Simulation summary

isolated Mo adatom on Cu(100) whose top layer contains Al at a fraction of 1/4 / PBEsol (remark: the same calculation in r2SCAN+rVV10 missed its lab check on metal adatoms; the added element's arrangement is assumed) / adsorption energy from the free atom (negative if bound): -3.220 eV
isolated Cu adatom on W(110) whose top layer contains Ir at a fraction of 1/4 / PBEsol (remark: the same calculation in r2SCAN+rVV10 missed its lab check on metal adatoms; the added element's arrangement is assumed) / adsorption energy from the free atom (negative if bound): -3.865 eV
isolated W adatom on Ru(0001) whose top layer contains Si at a fraction of 1/4 / r2SCAN+rVV10 (remark: this method missed its lab check on metal adatoms; the slab's magnetism may be an artefact; the added element's arrangement is assumed) / adsorption energy from the free atom (negative if bound): -6.156 eV
single Co adatom on a 1-ML pseudomorphic Pd overlayer on Mo(110) / r2SCAN+rVV10 (remark: this method missed its lab check on metal adatoms; the added element's arrangement is assumed) / adsorption energy from the free atom (negative if bound): -3.225 eV